Calculations on the Ir3PtAl4 (110) surface (No. 123) (4.1 Å film) with HSE yield an electron work function of 4.9 eV.
With HSE, we obtain for the Y2RhPd (110) surface (No. 225) (4.8 Å film) (remark: doubtful) an electron work function of 3.0 eV.
Calculations on the (110) surface of TiRu2Si (Fm-3m) (18.9 Å film) with DFT-LDA yield an electron work function of 4.7 eV.
With r²SCAN, we obtain for a film, in (001) orientation, of Ti2Rh3 (about 8 Å thick, with Ni for the outermost Rh) an electron work function of 5.0 eV.
With r2SCAN+SOC, we obtain for the (100) surface of AgAuCuSn (P21/m) (10.2 Å film) an electron work function of 4.4 eV.
Calculations on the (101) surface of NiAuSn4 (P4/mmm) (11.2 Å film) with HSE yield an electron work function of 4.2 eV.
With HISS, we obtain for a (001) film of SrPtIn (about 14 Å thick (on the ordered crystal's own axes), with Au for the outermost Pt) an electron work function of 3.6 eV.
With BEEF-vdW, we obtain for the Zr2Ta2Rh (110) surface (No. 139) (9.4 Å film) an electron work function of 4.3 eV.
Calculations on the Rh2PdSn (100) surface (No. 139) (6.1 Å film) with r²SCAN yield an electron work function of 4.8 eV.
With r²SCAN, we obtain for the BaCu2Si (10-10) surface (No. 194) (7.2 Å film) an electron work function of 2.7 eV.
Calculations on the Cs2TaBr6 (0001) surface (No. 164) (12.5 Å film) with DFT-LDA yield an electron work function of 3.7 eV.
Calculations on the Ni3Fe (0001) surface (No. 194) (6.0 Å film) with HSE (remark: doubtful: the result may have an error that comes from the set-up or the analysis) yield an electron work function of 4.8 eV.
With r2SCAN+D3(BJ), we obtain for the Pd4Cu (110) surface (No. 139) (5.8 Å film) an electron work function of 5.0 eV.
With HISS, we obtain for the Hf2Cu2Ga (101) surface (No. 127) (13.2 Å film) an electron work function of 3.6 eV.
Calculations on the Mg3RhCu2 (110) surface (No. 123) (6.6 Å film) with r²SCAN yield an electron work function of 4.1 eV.
With BLYP, we obtain for the Au3Sn2Sb2 (110) surface (No. 12) (12.1 Å film) an electron work function of 4.1 eV.
With r2SCAN+D4, we obtain for the SrAg5In (100) surface (No. 119) (7.2 Å film) an electron work function of 4.0 eV.
With r²SCAN, we obtain for the HfTiCu (110) surface (No. 129) (6.5 Å film) an electron work function of 4.0 eV.
With r²SCAN, we obtain for the Zr2S (11-20) surface (No. 164) (14.1 Å film) an electron work function of 3.3 eV.
Calculations on the ZrCu3 (0001) surface (No. 194) (8.4 Å film) with r2SCAN+SOC yield an electron work function of 4.3 eV.
With r2SCAN+rVV10, we obtain for the CaZn2AlSi (100) surface (No. 119) (4.0 Å film) an electron work function of 4.4 eV.
With DFT-LDA, we obtain for the Pd5Au4Ag2 (100) surface (No. 2) (14.3 Å film) an electron work function of 5.2 eV.
Calculations on the RhPt4Al5 (101) surface (No. 83) (11.3 Å film) with GGA-PBEsol yield an electron work function of 4.7 eV.
Calculations on the (100) surface of TiRh2Sn (I4/mmm) (4.1 Å film) with r2SCAN+SOC yield an electron work function of 4.5 eV.
With HSEsol, we obtain for the (11-20) surface of AuInSb (P3m1) (6.1 Å film) an electron work function of 4.6 eV.
With HSE, we obtain for the SrCa2Pd2 (100) surface (No. 127) (7.9 Å film) an electron work function of 2.4 eV.
Calculations on the Zr3CoGe2 (100) surface (No. 62) (10.6 Å film) with DFT-LDA yield an electron work function of 4.2 eV.
With r2SCAN+SOC, we obtain for the HfTi2Ga2 (100) surface (No. 127) (10.8 Å film) an electron work function of 4.0 eV.
Calculations on a film, in (100) orientation, of NbPd8 (about 8 Å thick ({110} on the underlying cubic axes), with Pt for the outermost Pd) with HSE yield an electron work function of 5.4 eV.
With MVS, we obtain for the WMo4Si3 (101) surface (No. 140) (10.9 Å film) an electron work function of 4.5 eV.
With DFT-LDA, we obtain for the (0001) surface of Ta5Mo2 (R-3m) (19.5 Å film) an electron work function of 3.9 eV.
With HSEsol, we obtain for the La2SbSe (11-20) surface (No. 166) (8.9 Å film) an electron work function of 3.1 eV.